Computed values

According to HSE06 on r2SCAN geometries, an O atom (bonded to 2 Ga and 1 Zn; 2.99 Å from the defect) at an O vacancy holding one H (charge -1; as H on metal; the missing O was bonded to 1 In and 3 Zn; nearest metals In at 1.6 Å, In at 1.8 Å, Zn at 2.0 Å, Zn at 3.6 Å and In at 3.9 Å) in a-InGaZnO₄ (cooling rate 270 K/ps) (remark: such values missed their lab check; a learned potential made the glass; metals trap two of the electrons, and in HSE06 such forms are almost never as stable as charge +1; includes a lasting rearrangement of the glass) has an oxygen-17 quadrupolar coupling C_Q of -3.21 MHz.